Calculated properties

At the DFT (LDA) level, Ge2N2O (Cmc21) (+1% uniaxial strain along [010]) shows a strain energy per atom of 0.657 meV atom⁻¹ and an axial stress under uniaxial loading (tensile positive) of 1.611 GPa.